First-principles data

- hafnon (HfSiO4), Sn_Hf, charge -1, spin 1/2, about D2d symmetry, nucleus: Hf with 8 O at 2.08 to 2.27 Å, 6.59 Å from the atom with the most spin, mean of 4 alike: PBEsol on HSE06 geometries (remark: this charge is never the stable one) atomic spin population (Voronoi partitioning) 0.002 electrons
- amorphous SiO2 with a surface F coverage of 4.1 nm⁻², etch step (*O)3SiF + HF(g) + NH3(g) → (*O)2SiF2 + *OH + NH3(g) (HF breaking the Si-O back bond, with NH3 as the proton's relay), at the Si that starts bonded to F at 1.56, O at 1.61, O at 1.62 and O at 1.64 Å, whose 1.64 Å bond breaks, 1.45 nm² cell: RPBE//r²SCAN+rVV10 (remark: not checked against measurements; one patch of a glass that a learned potential made; one site of one small amorphous model; the surface is metastable, as it has a lower form) energy change on co-adsorbing the two unreacted molecules (negative means bound) -0.23 eV, net energy change from isolated reactants to isolated products -1.23 eV, net energy change from separated reactants to separated products at the best site located -1.31 eV, energy of reaction from infinitely separated reactants to surface-bound products prior to desorption -1.60 eV, E_des of the gaseous product 0.37 eV
- bilayer of a-HfO2 on top of a-In2O3, O vacancy with added S (charge +2; 2.6 Å into the amorphous HfO2 from the interface; nearest its centre are S at 0.0 Å, O at 1.6 Å and In at 2.7 Å) in a stack: PBEsol on HSE06 geometries (remark: atoms' shifts narrowly missed their lab check; one small model of the interface; includes a wider rearrangement of the stack) initial-state O 1s core-electron binding energy shift (ΔCEBE) induced by the defect on one atom lying 2.9 Å from its centre, the higher in value of 2 classes at that radius 0.25 eV, initial-state O 1s core-level shift (CLS) in binding energy due to the defect for a single atom at 3.1 Å from its centre (3rd highest in value of 3 inequivalent sites there) -0.20 eV, initial-state contribution to the defect-induced O 1s binding-energy shift ΔEB of an individual atom 3.1 Å from the defect center (algebraically 2nd highest of 3 distinct shifts at that distance) 0.19 eV, defect-induced O 1s BE shift without final-state effects (one atom 3.1 Å from the defect center, maximum signed value of the 3 site types there) 0.35 eV, initial-state O 1s BE shift due to the defect for the atom with the lower of 2 distinct values 3.2 Å from its center 0.26 eV, initial-state O 1s core-electron binding energy shift (ΔCEBE) induced by the defect on one atom lying 3.2 Å from its centre, the higher in value of 2 classes at that radius 0.35 eV
- interstitial H in amorphous In-La oxide (In:La = 5:1), charge -1, as a hydroxyl whose O is bonded to In at 2.12 Å, In at 2.32 Å, La at 2.74 Å, with the next O 2.03 Å from H: DFT (r2SCAN) (remark: a learned potential made the glass; this method's wavenumbers just missed their lab check) O-H stretching frequency in the harmonic approximation 3530 cm⁻¹, O-H bond length 0.975 angstrom, q_Bader(H) 0.58 e
- carbon at the [1-10] tilt Σ3 (111) symmetric coincidence-site-lattice grain boundary in BCC Ta, one solute atom per 0.76 nm²: DFT (r2SCAN) (remark: this method missed its lab check) E_seg at the most stable segregation site, relative to an interstitial site in bulk Ta (negative if bound) -0.82 eV
- dmap (1-dimethylamino-2-propoxide) elimination step Al(dmap)(CH3)* → Al(CH3)* + dmap* on Al-terminated NiAl(100), dmap: 1-dimethylamino-2-propoxide: r²SCAN+rVV10//rev-vdW-DF2 (remark: this method puts whole depositions too far uphill) ΔE_rxn (species adsorbed separately) -0.56 eV
- SiO2 film on the Si(110) substrate, Si dangling bond (backed by two O and one Si) with added OH (charge 0; 1.6 Å into the amorphous SiO2 from the interface; nearest its centre are O at 0.5 Å, H at 1.0 Å and Si at 1.3 Å) in a stack: PBEsol on HSE06 geometries (remark: atoms' shifts narrowly missed their lab check; one small model of the interface) defect-induced Si 2p core-level binding-energy shift without final-state effects, for an individual atom 1.3 Å from the defect centre 0.23 eV, defect-induced O 1s core-level binding-energy shift without final-state effects, for an individual atom 2.2 Å from the defect centre 0.00 eV, defect-induced O 1s core-level binding-energy shift without final-state effects, for an individual atom 2.5 Å from the defect centre 0.05 eV, defect-induced Si 2p core-level binding-energy shift without final-state effects, for an individual atom 2.7 Å from the defect centre 0.00 eV, initial-state O 1s BE shift due to the defect for the atom with the lower of 2 distinct values 2.9 Å from its center -0.04 eV, initial-state O 1s core-electron binding energy shift (ΔCEBE) induced by the defect on one atom lying 2.9 Å from its centre, the higher in value of 2 classes at that radius 0.24 eV
- MgO in Fm-3m, Ti on Mg's site next to a vacancy of Mg, in its lowest form at each charge: hybrid DFT (HSE06) (remark: the supercell may bias an open shell's anisotropy; not checked against measurements) formation enthalpy change ΔHf of the defect (q = -1, EF = E_VBM) at -1.5% hydrostatic volumetric strain 47 meV, formation enthalpy change ΔHf of the defect (q = -1, EF = E_VBM) at +1.5% hydrostatic volumetric strain -50 meV, change in defect formation energy at -2% biaxial strain in the (001) plane, most favorable orientation, charge state -1, Fermi level at the VBM -28 meV, change in defect formation energy at +2% biaxial strain in the (001) plane, most favorable orientation, charge state -1, Fermi level at the VBM -178 meV, formation energy at -1% strain under [110] uniaxial stress relative to the unstrained crystal, charge state -1, energetically most favourable orientation, Fermi level at the valence band maximum -28 meV, formation energy at +1% strain under [110] uniaxial stress relative to the unstrained crystal, charge state -1, energetically most favourable orientation, Fermi level at the valence band maximum -80 meV
- amorphous Ga-Zn oxide (Ga:Zn = 5:1), Ga atom (bonded to 4 O; 2.90 Å from the defect) at an O vacancy holding one H (charge -1; as H on metal; the missing O was bonded to 2 Ga and 1 Zn; nearest metals Ga at 1.6 Å, Ga at 1.6 Å, Zn at 2.3 Å, Ga at 2.9 Å and Ga at 3.1 Å): LAK on r²SCAN geometries (remark: such values missed their lab check; a learned potential made the glass; metals trap two of the electrons) ⁷¹Ga quadrupole coupling C_Q (eQV_zz/h) 15.7 MHz
- AlN, layered hexagonal, buckling suppressed by constraint, cation-site dopants Mg (16.7%) and Sn (16.7%), stress-free, one quasi-random Al32Mg8Sn8N48 cell: r²SCAN+rVV10 effective coordination number of nitrogen 4.4, mean bond length of nitrogen atoms 1.996 angstrom
- aqueous cleavage of the Si-As bond of SiF3-AsH2 (a cluster model of arsenic-doped silicon) by HF, 3 further explicit waters, etchant at 1 mol/L, associative path: r²SCAN-D4/SMD//B3LYP-D4 (remark: this method missed its lab check) Δ‡G at 25 °C (greatest increase from the reactants or any preceding local minimum) 40.5 kJ mol⁻¹, lg(k/s⁻¹) per bond from Eyring theory at 25 °C and c(etchant) = 1 mol/L 5.7
- gas-phase dissociative electron attachment e⁻ + SeMePh → SePh⁻ + CH3: ωB97M-V//ωB97X-D3(BJ) (remark: not checked against measurements) thermochemical onset at 0 K 0.31 eV
- silicon nitride cluster model Si(NH2)F2-NHSiH3 in the second intermediate state of its Si–N bond-breaking reaction with aqueous H2F3⁻, 3 further explicit waters, etchant at 1 mol/L, associative path; at this point: adduct: ωB97M-V/SMD//B3LYP-D4 Wiberg bond order (WBO) of the silicon–nitrogen bond to the leaving group 0.80, IAO partial charge of the central Si 1.96 e, leaving-nitrogen IAO charge -1.20 e
- cyclo[CCCH2CH2CHCHCH2CH2]* → cyclo[CCCH2CH2CCHCH2CH2]* + H* on Ir(100): rev-vdW-DF2 (remark: not checked against measurements) ΔE_rxn (species adsorbed separately) -0.44 eV
- cubic Y2O3 in Ia-3, Ca on Y's site next to Hf on Y's site, charge +1, spin 1/2, on the Y site with 6 O at a mean 2.28 Å and the Y site with 6 O at a mean 2.28 Å, about C1 symmetry, nucleus: O with 4 Y at 2.25 to 2.33 Å, 2.85 Å from the atom with the most spin: hybrid DFT (HSE06) Fermi contact hyperfine coupling a_iso of ¹⁷O -6.96 MHz, ¹⁷O anisotropic hfi parameter (A∥ − a)/2 -10.1 MHz, atomic spin population (Voronoi partitioning) 0.058 electrons, spin-up minus spin-down s occupation in the atom's PAW sphere 0.001 electrons, spin-up minus spin-down p occupation in the atom's PAW sphere 0.053 electrons
- F-transfer step from adsorbed Al(CH3)F2 to the Pt(111) surface, Al(CH3)F2* → Al(CH3)F* + F*: r²SCAN+rVV10//rev-vdW-DF2 (remark: this method puts whole depositions too far uphill; a bond is so stretched that an adsorbate may be little more than its pieces) ΔE_rxn (species adsorbed separately) 1.44 eV
- h-BN, B_N, net spin 1 μB at charge -1 and 0 μB at charge -2: hybrid DFT (HSE06) (−1/−2) level relative to the valence band maximum 4.64 eV, (−1/−2) level's depth below the conduction band minimum 0.90 eV
- an O vacancy near the interface of orthorhombic HfO2(100) on amorphous Al2O3, 4.6 Å into the orthorhombic HfO2 from interface 2, at a site bonded to 3 Hf: hybrid DFT (HSE06) (remark: one site in one model; this method missed its lab check; includes rebonding) configuration-coordinate difference ΔQ between the 0 and -2 charge states 8.3 amu^½ Å
- polar orthorhombic (Pca21) HfO2 with La on 3.12% of the cation sites and H on 1.56% of the anion sites, stress-free, one quasi-random Hf31LaO63H cell, uniform polarization reversal with the polar and spacer layers swapping roles: HSE06 on r²SCAN+rVV10 geometries (remark: not checked against measurements; may be too low, as this method's own top may lie elsewhere; another path to the same state is lower) transition-state energy for polarization switching, relative to the initial polar state 49.1 meV per formula unit
- GaAs (001) (clean, c(4x4) beta reconstruction), neutral O atom on As's site, 1.28 nm² cell: r²SCAN+rVV10 (remark: includes a rearrangement of the surface; the dopant has lost some of that site's bonds) mean bond distance from O in the top atomic layer to neighbouring host atoms 1.85 angstrom, mean length of the O atom's bonds to the host (in the second atomic layer (a fourfold site next to two anions)) 1.98 Å, mean length of the O atom's bonds to the host (in the second atomic layer (a threefold site next to one anion)) 1.82 Å, mean bond length ⟨d(O–host)⟩ for O at a site in the 6th atomic layer 1.99 angstrom
- InGaZnO4 glass, reaction Zn-O + NH3 → Zn-NH2 + H-O of one molecule with one Zn-O bond, at one 1.97 Å bond picked for a low transition state, with the attacked Zn bonded to 5 O, and the leaving O to 2 Zn, 1 Ga and 1 In at angles of 91°, 104° and 148° to the bond: transition-state theory on r²SCAN+rVV10 (remark: not checked against measurements; a learned potential made the glass; other bonds change too; may be several orders of magnitude too high; the search is unsure in glasses with a metal; includes the molecule's move from another atom, where it may react more easily; the attacked bond doesn't fully break; a higher saddle may lie on the way; no tunnelling or back reaction) log10(k/s⁻¹) at 25 °C, with the molecule already next to the bond 2.9
- initially bare Si(100), with buckled dimers (p(2×2)), after adsorbing 10.2 I per nm², reaction HI(g) → I(surface) + 1/2 H2(g), 1.18 nm² cell: rev-vdW-DF2//r²SCAN+rVV10 (remark: r2SCAN+rVV10 missed its lab check on metals; a rebuilt layer, which a real surface needn't reach) coverage-averaged reaction energy, 0 → this coverage -1.18 eV
- the reaction NiCp2* → Ni(cyclo[CCHCHCHCH])(Cp)* + H* on Ni/Si-terminated NiSi(111) precovered with 5.2 Cl per nm², 1.54 nm² cell: harmonic transition-state theory on r²SCAN+rVV10//rev-vdW-DF2 (remark: the same calculation in rev-vdW-DF2 missed its lab check on clean surfaces' barriers; the layer rearranges into a higher form than its reference, and a lower one may exist; the search may have missed a lower arrangement of the layer; may be too fast, as any rise to the separated fragments isn't counted) log10 k_fwd (s⁻¹) at 200 °C 2.9, log10 k_fwd (s⁻¹) at 300 °C 4.8, log10 k_fwd (s⁻¹) at 400 °C 6.1
- Hf2Si2O5N2 glass, reaction Hf-N + HCl → Hf-Cl + H-N of one molecule with one Hf-N bond, at one 2.12 Å bond picked for a low transition state, with the attacked Hf bonded to 3 O and 2 N, and the leaving N to 1 Si and 2 Hf at angles of 99° and 135° to the bond, at the transition state: r²SCAN+rVV10 (remark: a learned potential made the glass; the attacked bond doesn't fully break) Bader charge on Hf at the site of attack 2.54 e, net Bader charge on the departing N -1.89 e, partial charge (Bader) on the molecule's Cl -0.50 e, net Bader charge on the transferring H 0.36 e
- gaseous InF3(NHMe2), name: (dimethylamine)trifluoroindium: binary-encounter-Bethe (BEB) theory on G0W0 levels//ωB97X-D3(BJ) (remark: this method missed its lab check) peak total electron-impact ionisation cross-section 15.4 Å²
- extra In atom at an interstitial site near the amorphous HfO2/amorphous In3GaZn2O8 interface, 5.3 Å into the amorphous HfO2 from interface 1, bonded to 6 O at charge +3, bonded to 1 Hf + 4 O at charge +1, Fermi level at the VBM of amorphous In3GaZn2O8, against tetragonal In: DFT (r2SCAN) (remark: one site in one model; includes a wider rearrangement of the stack; the defect moves or rebonds away from this site; not converged with the cell's size; its depth differs with its charge; not checked against measurements) E^f (q = +3) -1.64 eV
- Au, V_Au–Mo_Au pair, in the lowest form on its migration path: DFT (PBEsol) (remark: this method missed its lab check) minimum principal component of the elastic dipole tensor (positive = expansive) -8.8 eV, middle principal value of the elastic dipole tensor Pij (positive = expands the crystal) -8.5 eV, highest principal component of the elastic dipole tensor, P_max (positive for expansion of the host) -8.5 eV
- unmodified silver (111), ordered monolayer of the phosphonic acid C12H24F3O3P (R-PO(OH)2 → RPO3H* + ½ H2, R = 12,12,12-trifluorododecyl), 3.47 molecules per nm², 1 per cell: optB88-vdW on rev-vdW-DF2 geometries (remark: not checked against measurements; noisy by about 0.05 eV) Φ_bare 4.82 eV
- ordered Hf0.5Zr0.5O2 in Pc, Ag_Hf, net spin 0 μB at charge -1 and 1 μB at charge -2: hybrid DFT (HSE06) (remark: such values missed their lab check) relaxation energy in charge state -1, from the equilibrium geometry of charge state -2 1.00 eV, dimensionless Huang–Rhys coupling constant S for the defect relaxing in charge state -1 from its charge -2 geometry 20, accepting-mode phonon energy ħΩ for charge state -1, along the -1/-2 configuration coordinate 42 meV, relaxation energy in charge state -2, from the equilibrium geometry of charge state -1 1.14 eV, dimensionless Huang–Rhys coupling constant S for the defect relaxing in charge state -2 from its charge -1 geometry 24, accepting-mode phonon energy ħΩ for charge state -2, along the -1/-2 configuration coordinate 41 meV
- AlHCl2 adsorbed on Al/Cu-terminated θ-CuAl2(101): optB88-vdW//rev-vdW-DF2 (remark: the same calculation in rev-vdW-DF2 missed its lab check) adsorption energy E_ads (negative = bound) -1.43 eV, ΔEf (vs. Al(s), HCl(g), H2(g)) -3.34 eV
- bare (010) β-Ga2O3, C atom (in C4H10Ga; bonded to 3 H and C; 2.4 Å above the adsorbate-free surface's top heavy atom) of reacted GaEt3 (split into C4H10Ga (on O) and C2H5 (on Ga)), coverage 0.73 per nm²: PBEsol ΔSCF on r²SCAN+rVV10 geometries (remark: its lab check passed, but had no case like this; the surface is metastable, as it has a lower form; other products may be lower) C 1s BE (vs. E_vac of the adsorbate-free surface, one-point calibration to experiment) 290.08 eV
- vacancy on the Ga site near the interface of SiO2 on both polar surfaces of GaN, 3.9 Å into the GaN from interface 2, the N face, (000-1), of GaN against SiO2, at a site bonded to 4 N: hybrid DFT (HSE06) (remark: one site in one model; this method missed its lab check) -1/-2 CTL referenced to the VBM of amorphous SiO2 2.84 eV, trap depth below the conduction band of amorphous SiO2, -1/-2 transition 4.64 eV